{"compound": "amorphous Hf59Si30Al11 oxide", "method": "r2SCAN with HSE06's shift", "remark": "a learned potential made the glass", "calculated Tauc-plot optical bandgap [eV]": 5.81, "index of refraction (n) for 633 nm light": 1.836}
{"compound": "amorphous hafnium lanthanum aluminum oxide (Hf0.58La0.34Al0.08O1.79)", "method": "r2SCAN with HSE06's shift", "remark": "a learned potential made the glass", "calculated Tauc-plot optical bandgap [eV]": 5.52, "index of refraction (n) for 633 nm light": 2.039}
{"compound": "amorphous lutetium zirconium tantalum oxide (Lu0.48Zr0.45Ta0.07O1.795)", "method": "r2SCAN with HSE06's shift", "remark": "a learned potential made the glass", "calculated Tauc-plot optical bandgap [eV]": 5.24, "index of refraction (n) for 633 nm light": 2.068}
{"compound": "amorphous In73Zn18Zr9 oxide", "method": "r2SCAN", "remark": "a learned potential made the glass", "total dielectric constant (electronic + ionic)": 17.4}
{"compound": "amorphous Si29.5Y8.8O40.7N21", "method": "r2SCAN", "remark": "a learned potential made the glass", "total dielectric constant (electronic + ionic)": 9.47}
{"compound": "amorphous yttrium silicon titanium hafnium oxide (Y0.54Si0.27Ti0.12Hf0.07O1.73)", "method": "r2SCAN+rVV10", "remark": "a learned potential made the glass", "density ρ [g/cm³]": 4.723, "Young modulus [GPa]": 112, "average number of nearest neighbors per cation": 5.82, "avg. bond length [Å]": 2.132, "formation energy relative to the pure elements [eV atom⁻¹]": -3.58}
{"compound": "amorphous (Hf0.86Ti0.09Si0.05)O2", "method": "r2SCAN+rVV10", "remark": "a learned potential made the glass", "density ρ [g/cm³]": 8.689, "Young modulus [GPa]": 149, "average number of nearest neighbors per cation": 6.32, "avg. bond length [Å]": 2.082, "formation energy relative to the pure elements [eV atom⁻¹]": -3.66}
{"compound": "amorphous Si77H12N11 at 2.251 g/cm³", "method": "r2SCAN with HSE06's shift", "remark": "a learned potential made the glass; this method failed a lab check: refractive index", "index of refraction (n) for 633 nm light": 3.358}
{"compound": "amorphous La58Ti31Nb11 oxide", "method": "r2SCAN+rVV10", "remark": "a learned potential made the glass", "density ρ [g/cm³]": 5.608, "Young modulus [GPa]": 94.0, "average number of nearest neighbors per cation": 6.61, "avg. bond length [Å]": 2.308, "formation energy relative to the pure elements [eV atom⁻¹]": -3.57}
{"compound": "amorphous aluminum zirconium magnesium oxide (Al0.63Zr0.3Mg0.07O1.615)", "method": "r2SCAN", "remark": "a learned potential made the glass", "total dielectric constant (electronic + ionic)": 12.6}
{"compound": "amorphous Si:H (24 at.% H, ρ = 2.329 g/cm³)", "method": "r2SCAN with HSE06's shift", "remark": "a learned potential made the glass; this method failed a lab check: refractive index", "index of refraction (n) for 633 nm light": 3.873}
{"compound": "amorphous zinc aluminum indium oxide (Zn0.69Al0.19In0.12O1.155)", "method": "r2SCAN with HSE06's shift", "remark": "a learned potential made the glass", "index of refraction (n) for 633 nm light": 1.956}
{"compound": "amorphous tantalum tellurium oxide (Ta0.74Te0.26O2.37)", "method": "r2SCAN", "remark": "a learned potential made the glass", "total dielectric constant (electronic + ionic)": 19.7}
{"compound": "amorphous Si80H20 at 2.286 g/cm³", "method": "r2SCAN+rVV10", "remark": "a learned potential made the glass", "Young modulus [GPa]": 103, "mean coordination": 4.00, "avg. bond length [Å]": 2.330, "formation energy relative to the pure elements [eV atom⁻¹]": 0.237, "mean normal stress (positive in compression) [GPa]": 3.8}
{"compound": "amorphous aluminum titanium oxide (Al0.71Ti0.29O1.645)", "method": "r2SCAN", "remark": "a learned potential made the glass", "total dielectric constant (electronic + ionic)": 13.7}
{"compound": "amorphous In40Sn37Ga23 oxide", "method": "r2SCAN", "remark": "a learned potential made the glass", "total dielectric constant (electronic + ionic)": 14.7}
{"compound": "amorphous Se-Sb-Te-Ga (30 at.% Sb, 25 at.% Te and 12 at.% Ga, balance Se)", "method": "r2SCAN with HSE06's shift", "remark": "a learned potential made the glass", "index of refraction (n) for 1550 nm light": 3.685}
{"compound": "amorphous Si70Mg30 oxide", "method": "r2SCAN with HSE06's shift", "remark": "a learned potential made the glass", "calculated Tauc-plot optical bandgap [eV]": 6.31, "index of refraction (n) for 633 nm light": 1.542}
{"compound": "amorphous Si35.1Al3.1O35.9N26", "method": "r2SCAN+rVV10", "remark": "a learned potential made the glass", "density ρ [g/cm³]": 2.767, "Young modulus [GPa]": 149, "average number of nearest neighbors per cation": 4.01, "avg. bond length [Å]": 1.693, "formation energy relative to the pure elements [eV atom⁻¹]": -2.08}
{"compound": "amorphous bismuth zirconium hafnium tellurium oxide (Bi0.25Zr0.25Hf0.06Te0.44O1.875)", "method": "r2SCAN with HSE06's shift", "remark": "a learned potential made the glass", "calculated Tauc-plot optical bandgap [eV]": 3.75, "index of refraction (n) for 633 nm light": 2.134}
{"compound": "amorphous Sb40As26Se34", "method": "r2SCAN with HSE06's shift", "remark": "a learned potential made the glass", "index of refraction (n) for 1550 nm light": 4.574}
{"compound": "Fe-B-Co-W glass (27 at.% B, 26 at.% Co and 10 at.% W, balance Fe)", "method": "r2SCAN", "remark": "a learned potential made the glass", "density ρ [g/cm³]": 9.308, "mean coordination": 12.0, "avg. bond length [Å]": 2.440, "formation energy relative to the pure elements [eV atom⁻¹]": 0.0347}
{"compound": "amorphous Si61Al30P9 oxide", "method": "r2SCAN+rVV10", "remark": "a learned potential made the glass", "density ρ [g/cm³]": 2.490, "Young modulus [GPa]": 88.0, "average number of nearest neighbors per cation": 4.09, "avg. bond length [Å]": 1.657, "formation energy relative to the pure elements [eV atom⁻¹]": -2.96}
{"compound": "amorphous Ge43Sn14Se43", "method": "r2SCAN with HSE06's shift", "remark": "a learned potential made the glass", "index of refraction (n) for 1550 nm light": 4.178}
{"compound": "amorphous ZTO (Sn:Zn = 72:28)", "method": "r2SCAN+rVV10", "remark": "a learned potential made the glass", "density ρ [g/cm³]": 6.425, "Young modulus [GPa]": 115, "average number of nearest neighbors per cation": 5.53, "avg. bond length [Å]": 2.054, "formation energy relative to the pure elements [eV atom⁻¹]": -1.71}
{"compound": "amorphous hafnium tantalum zirconium oxide (Hf0.57Ta0.37Zr0.06O2.185)", "method": "r2SCAN with HSE06's shift", "remark": "a learned potential made the glass", "calculated Tauc-plot optical bandgap [eV]": 4.94, "index of refraction (n) for 633 nm light": 2.078}
{"compound": "amorphous Si22Ge20Te58", "method": "r2SCAN", "remark": "a learned potential made the glass", "total dielectric constant (electronic + ionic)": 16.1}
{"compound": "amorphous hafnium lutetium yttrium oxide (Hf0.6Lu0.28Y0.12O1.8)", "method": "r2SCAN", "remark": "a learned potential made the glass", "total dielectric constant (electronic + ionic)": 18.4}
{"compound": "amorphous Si0.361C0.295N0.344:H (39 at.% H, ρ = 2.007 g/cm³)", "method": "r2SCAN with HSE06's shift", "remark": "a learned potential made the glass; this method failed a lab check: refractive index", "index of refraction (n) for 633 nm light": 1.940}
{"compound": "amorphous Al56Si38Ti6 oxynitride with 32% N", "method": "r2SCAN", "remark": "a learned potential made the glass", "energy of formation (E_form) [eV atom⁻¹]": -2.385}
{"compound": "amorphous Te-Ge-Sb (14 at.% Ge and 11 at.% Sb, balance Te)", "method": "r2SCAN+rVV10", "remark": "a learned potential made the glass", "density ρ [g/cm³]": 5.652, "Young modulus [GPa]": 21.1, "mean coordination": 2.59, "avg. bond length [Å]": 2.792, "formation energy relative to the pure elements [eV atom⁻¹]": 0.0591}
{"compound": "amorphous Ga57Zn43 oxide", "method": "r2SCAN with HSE06's shift", "remark": "a learned potential made the glass", "index of refraction (n) for 633 nm light": 1.929}